Calculations on an O atom (bonded to 2 In, 1 Ga and 1 Zn; 2.84 Å from the defect) at an O vacancy holding two H (charge 0; as two H on metals; the missing O was bonded to 1 In and 3 Zn; nearest metals Zn at 1.9 Å, In at 2.0 Å, Zn at 2.1 Å, Zn at 2.9 Å and Zn at 3.1 Å) in low-density a-InGaZnO₄ (ρ = 4.75 g/cm³) with r2SCAN meta-GGA (remark: such values missed their lab check; a learned potential made the glass) yield an electric quadrupole coupling constant C_Q of the O-17 nucleus of 3.45 MHz and a η (EFG) of 0.48.